Calculated properties

Boron at the nitrogen position (BN) in MoN (P3m1, #156) (1/18 substitution) was studied in r2SCAN, where its unit cell dimension a equals 2.869 Å, its unit cell dimension c equals 2.839 Å, its average nearest-neighbor distance at the 6-coordinate dopant site equals 2.198 Å and its per-atom volume change ΔV/V_0 equals 0.429 %.